Simulation summary

* hydroxylated monoclinic ZrO2(-111) surface (4.5 bridging OH/nm²), O atom (in C12H10Co2O6; bonded to C; one of 5 alike) of reacted dicobalt hexacarbonyl tert-butylacetylene (rearranged), coverage 0.75 × 10¹⁴ cm⁻²: r²SCAN+rVV10 (remark: other products may be lower) interatomic distance between bonded O and C atoms 1.15 angstrom, vertical offset Δz from the highest non-H atom of the pre-adsorption surface 1.3 angstrom